Computed values

Formula; Symmetry; Case; Functional; Remark; Result
ordered BeCd₀.₅Hg₀.₅Te₂; No. 82; neutral Hg vacancy, 40-atom host supercell, chemical potentials taken from the elemental phases; SCAN; doubtful: it includes the strain energy of another functional's geometry; formation energy E_f 2.09 eV
Ca₅ZnO₆; No. 12; (010) face, slab thickness = 14.9 Å; HSE; -; specific surface energy 1.45 J/m^2
PdPtSb2; P-3m1; (10-10) surface, 3.6 Å film; r2SCAN+SOC; -; N(E) within ~0.2 eV of EF 0.912 states/eV per atom
Pt8Al; I4/mmm; (100) surface, 4.1 Å film; HSE; -; N(E) within ~0.2 eV of EF 0.832 states/eV per atom
Ge₃Bi₂S₆; No. 8; -; HSE; -; N(E) within ~0.4 eV of EF 0.145 states/eV per atom
Ba₈RhPtAg₂; No. 10; -; HSE; -; N(E) within ~0.4 eV of EF 0.512 states/eV per atom
PtNi₂Ge₄; No. 166; (101̄1) face, slab thickness = 9.8 Å; r2SCAN-L; -; N(E) within ~0.2 eV of EF 0.447 states/eV per atom
Ni6SiS2; I4mm; (100) surface, 6.9 Å film; r²SCAN; -; N(E) within ~0.2 eV of EF 0.732 states/eV per atom
Hf₂Mn₃Ge; No. 194; -; PBEsol+SOC; -; "N(E) within ~0.4 eV of EF 1.081 states/eV per atom; largest on-site spin moment 0.442 Bohr magnetons; maximum absolute local orbital moment 0.006 Bohr magnetons"
Y2Rh3GaGe4; P-4m2; Pb substituting for Ga, 1 in 4; GGA-PBEsol; -; N(E) within ~0.4 eV of EF 0.466 states/eV per atom
La₂PtNiZn₄; No. 38; -; r²SCAN; -; E_f -0.58 eV atom⁻¹
Cu₂SnSeTe₂; No. 36; -; WC; -; N(E) within ~0.4 eV of EF 0.330 states/eV per atom
AgCd2GaO4; I-42m; (100) surface, 5.1 Å film; HSE; -; theoretical minimum vertical band gap 2.113 eV
Pt2NiGe4; R-3m; -; SOGGA; -; N(E) within ~0.2 eV of EF 0.374 states/eV per atom
AgInBi; No. 216; (110) face, slab thickness = 9.6 Å; PBEsol+D3(BJ); doubtful: it includes the strain energy of another functional's geometry; specific surface energy 0.87 J/m^2
Mo3MnAl2C2; P3m1; (11-20) surface, 7.4 Å film; r²SCAN; -; "N(E) within ~0.2 eV of EF 0.493 states/eV per atom; spin polarisation near the Fermi level -4.86 %; largest on-site spin moment 3.322 Bohr magnetons"